Formula; Symmetry; System; Theory; Remark; Result
α-AgGaO2; R-3m; -3% biaxial strain in the (0001) plane; PET-OMAD-S (machine-learned potential); -; "ΔE vs. the undeformed cell 21.27 meV/atom; mean in-plane normal stress in the tension-positive convention -10.14 GPa"
CsPb2F5; I4/mmm; uniaxial [100] strain of -0.8%; r²SCAN+rVV10+SOC; -; "ΔE vs. the undeformed cell 0.281 meV/atom; uniaxial stress σ (positive in tension) -0.604 GPa"
HfSeH2; R3m; -2.25% biaxial strain in the (0001) plane; vdW-DF3-opt1; -; "ΔE vs. the undeformed cell 12.22 meV/atom; mean in-plane normal stress in the tension-positive convention -7.426 GPa"
Si7Ge9; P3m1; uniaxial [0001] strain of +0.8%; PBEsol; -; "ΔE vs. the undeformed cell 0.756 meV/atom; uniaxial stress σ (positive in tension) 1.407 GPa"
Ge5SSe2Te2; R3m; biaxially strained by +2% in the (0001) plane, cell otherwise fixed; PET-OMat-S (machine-learned potential); -; "ΔE vs. the undeformed cell 6.063 meV/atom; mean in-plane normal stress in the tension-positive convention 1.854 GPa"
PbSiGe6; I-4; under biaxial strain of +3% in the (001) plane; HSE06; -; "ΔE vs. the undeformed cell 15.66 meV/atom; mean in-plane normal stress in the tension-positive convention 3.275 GPa"
LiSr2AgO4; P4/mmm; uniaxial [001] strain of +3%; AM05; -; "ΔE vs. the undeformed cell 6.029 meV/atom; uniaxial stress σ (positive in tension) 4.546 GPa"
CuPt-ordered Ga2PAs; R3m; +1% biaxial strain in the (0001) plane; r2SCAN; -; "ΔE vs. the undeformed cell 2.283 meV/atom; mean in-plane normal stress in the tension-positive convention 1.815 GPa"
SnGe3S2Se2; R3m; -1.5% biaxial strain in the (0001) plane, other dimensions held; r2SCAN; doubtful: it relaxed to a cell whose proportions differ from the given one's by over 8%; "ΔE vs. the undeformed cell 4.007 meV/atom; mean in-plane normal stress in the tension-positive convention -1.859 GPa"
YAg2Zn2; I4/mmm; under biaxial strain of -1.2% in the (110) plane; PET-OMat-S (machine-learned potential); -; "ΔE vs. the undeformed cell 2.308 meV/atom; mean in-plane normal stress in the tension-positive convention -1.581 GPa"
LiCu3; Pm-3m; under +2.4% shear between [110] and [001]; SevenNet-0 (machine-learned potential); -; "ΔE vs. the undeformed cell 1.298 meV/atom; σ_shear 1.460 GPa"
Ruddlesden-Popper Ba2ZrO4; I4/mmm; uniaxial [100] strain of +2%; r2SCAN; -; "ΔE vs. the undeformed cell 3.727 meV/atom; uniaxial stress σ (positive in tension) 3.629 GPa"
SrMg2Bi2; I4/mmm; under biaxial strain of +2% in the (001) plane; optB88-vdW; -; "ΔE vs. the undeformed cell 5.227 meV/atom; mean in-plane normal stress in the tension-positive convention 1.340 GPa"
ScMo5; C2/m; +1.5% biaxial strain in the (001) plane; SevenNet-0 (machine-learned potential); -; "ΔE vs. the undeformed cell 2.562 meV/atom; mean in-plane normal stress in the tension-positive convention 1.720 GPa"
trigonal selenium; -; biaxially strained by -3% in the (10-10) plane, cell otherwise fixed; r²SCAN+D4; -; "ΔE vs. the undeformed cell 12.37 meV/atom; mean in-plane normal stress in the tension-positive convention -2.436 GPa"
YPdP; P6_3/mmc; under biaxial strain of +3% in the (0001) plane; HSE06; -; "ΔE vs. the undeformed cell 30.72 meV/atom; mean in-plane normal stress in the tension-positive convention 8.284 GPa"
Cs2KMoBrF5; I4mm; biaxially strained by +3% in the (001) plane, cell otherwise fixed; CHGNet 0.3.0+D3(BJ) (machine-learned potential); -; "ΔE vs. the undeformed cell 6.476 meV/atom; mean in-plane normal stress in the tension-positive convention 1.412 GPa"
Cd2Zn4SeS5; P1; uniaxial [001] strain of +3%; PBEsol+D3; -; "ΔE vs. the undeformed cell 4.212 meV/atom; uniaxial stress σ (positive in tension) 2.202 GPa"
BaMgS2O8; R-3; biaxially strained by +2.4% in the (10-10) plane, cell otherwise fixed; PBEsol; -; "ΔE vs. the undeformed cell 5.331 meV/atom; mean in-plane normal stress in the tension-positive convention 2.639 GPa"
aluminum phosphide (AlP); P4_2/mnm; biaxially strained by +1.5% in the (100) plane, cell otherwise fixed; rSCAN; -; "ΔE vs. the undeformed cell 5.899 meV/atom; mean in-plane normal stress in the tension-positive convention 2.876 GPa"
ZnMoN2; P6_3/mmc; biaxially strained by +1.5% in the (10-10) plane, cell otherwise fixed; AM05; -; "ΔE vs. the undeformed cell 7.891 meV/atom; mean in-plane normal stress in the tension-positive convention 8.818 GPa"
TaPt; P4/nmm; under biaxial strain of -1.5% in the (100) plane; EAM (force field); -; "ΔE vs. the undeformed cell 2.588 meV/atom; mean in-plane normal stress in the tension-positive convention -1.619 GPa"
Sn2GeSe3; P3m1; under biaxial strain of +0.8% in the (11-20) plane; MACE-MPA-0 (machine-learned potential); doubtful; "ΔE vs. the undeformed cell 0.685 meV/atom; mean in-plane normal stress in the tension-positive convention 0.412 GPa"
BaRhO6I; P312; under +2.25% shear between [11-20] and [0001]; SCAN+rVV10; -; "ΔE vs. the undeformed cell 0.925 meV/atom; σ_shear 0.852 GPa"
Cu2Bi2O2SSe; P4mm; uniaxial [001] strain of -2.4%; r²SCAN+D4; -; "ΔE vs. the undeformed cell 2.381 meV/atom; uniaxial stress σ (positive in tension) -1.790 GPa"
8H-silicon carbide; -; uniaxially strained by +3% along [1-100], zero transverse strain; r²SCAN+D3(BJ)-ATM; -; "ΔE vs. the undeformed cell 14.58 meV/atom; uniaxial stress σ (positive in tension) 14.85 GPa"
β-Si3N4; P63/m; +1.5% biaxial strain in the (0001) plane, other dimensions held; GFN1-xTB (tight binding); -; "ΔE vs. the undeformed cell 7.408 meV/atom; mean in-plane normal stress in the tension-positive convention 6.762 GPa"
RbCl2F; P4/mmm; uniaxial [100] strain of -0.5%; LDA; -; "ΔE vs. the undeformed cell 0.099 meV/atom; uniaxial stress σ (positive in tension) -0.133 GPa"
rock-salt magnesium telluride; -; under biaxial strain of +3% in the (111) plane; PET-OMat-S+D3(BJ) (machine-learned potential); -; "ΔE vs. the undeformed cell 14.82 meV/atom; mean in-plane normal stress in the tension-positive convention 2.946 GPa"
Co4HfNbSi4; Cmmm; uniaxial [100] strain of +0.8%; MACE-MPA-0 (machine-learned potential); -; "ΔE vs. the undeformed cell 0.707 meV/atom; uniaxial stress σ (positive in tension) 2.125 GPa"
CaC2-type barium peroxide; -; uniaxially strained by -3% along [100], zero transverse strain; GAM; -; "ΔE vs. the undeformed cell 7.034 meV/atom; uniaxial stress σ (positive in tension) -4.021 GPa"
spinel ZnGa2O4; Fd-3m; +1.5% uniaxial strain along [110]; GFN1-xTB (tight binding); -; "ΔE vs. the undeformed cell 0.794 meV/atom; uniaxial stress σ (positive in tension) 1.433 GPa"